An In atom (bonded to 4 O; 3.04 Å from the defect) at interstitial H (charge +1; as a hydroxyl; nearest metals Ga at 2.6 Å, Zn at 2.7 Å, In at 2.7 Å, In at 3.0 Å and In at 3.0 Å) in amorphous InGaZnO4 (cooled at 270 K/ps) was studied in r²SCAN (remark: not checked against measurements; a learned potential made the glass; includes a lasting rearrangement of the glass; without the cell's charged background, about 0.2 eV higher per unit of positive charge; with the core hole its sign may differ), where its In 1s binding energy shift in the initial-state approximation, relative to the In mean in the pristine film equals -0.05 eV and its ΔE_B(In 1s, initial state) with respect to the same site in the defect-free cell equals -0.11 eV.
Within r2SCAN ΔSCF on r2SCAN+rVV10 geometries, a C atom (in C8H21HfN2; bonded to 2 H, N and C; C-N 1.46 Å, C-C 1.53 Å; one of 3 alike) of the adsorbed product of the step O-Hf(NEt2)3* → O-HfH(NEt2)2* + EtN=CHMe (earlier: Hf(NEt2)4 binds at O-H and loses NEt2 as HNEt2) on α-cristobalite SiO2(101) with 4.9 single silanols per nm² (coverage 0.61 per nm²) (remark: its lab check passed, but had no case like this; the product may have lower forms) is found to have a C 1s binding energy (referenced to the vacuum level of the adsorbate-free surface, calibrated to one measured line) of 290.56 eV.
Within RPBE//r2SCAN+rVV10, the reaction Hf* + 4 Cl* + pyridine(g) → Hf vacancy + HfCl4(py)(g) (py = pyridine) at a top Hf atom (originally bonded to 4 O and 3 Cl) on chlorinated monoclinic HfO2(-111), with 9.2 Cl per nm² (1.31 nm² cell) (remark: not checked against measurements; includes the strain of a crowded layer; may include a rearrangement of the surface) is found to have a ΔE_rxn per atom removed (overall reaction) of -2.92 eV.